Crystal & Space group & System & Method & Remark & Highest optical phonon frequency at Γ [cm⁻¹] & observed \\
\hline
dhcp aluminum & P63/mmc & +3% biaxial strain in the (0001) plane & CHGNet 0.3.0 (machine-learned potential) & without LO-TO splitting & 187 & - \\
PdMg & Pm-3m & on the lattice of MgAu & DFT-PBEsol & without LO-TO splitting & 201 & - \\
R8 Si & R-3 & +1% uniaxial strain along [0001] & PET-OMAD-S (machine-learned potential) & without LO-TO splitting & 483 & unstrained Si (Fd-3m): highest zone-centre phonon 520 cm⁻¹ (Raman scattering) \\
wurtzite aluminum phosphide & P63mc & -1% biaxial strain in the (0001) plane & GFN1-xTB (tight binding) & without LO-TO splitting & 385 & - \\
AgLuS2 & R-3m & - & revTPSS & without LO-TO splitting & 300 & - \\
AlGaCu & F-43m & - & SevenNet-l3i5 (machine-learned potential) & without LO-TO splitting & 232 & - \\
titanium diselenide (TiSe2) & P42/nmc & at 8 GPa & DFT (LDA) & without LO-TO splitting & 277 & - \\
PbHgTe2 & R-3m & - & PET-OMAD-S (machine-learned potential) & without LO-TO splitting & 120 & - \\